Calculated properties

According to MACE-MPA-0 (machine-learned potential), trigonal Nb2SSe2Te [P3m1, No. 156] (P3m1 order with 27% unlike pairs) (remark: doubtful: it includes the strain energy of another functional's geometry) has an energy relative to the P3m1 order with 8% unlike pairs of -5.531 meV/atom.